DFT results

| formula | space group | method | remark | ΔE_mix vs. Cmcm WSi2 and Cmcm WGe2 [meV per atom] |
|---|---|---|---|---|
| WSiGe | Amm2 | DFT (PBEsol) | doubtful: the cell and its end members may not have kept one structure | 26.71 |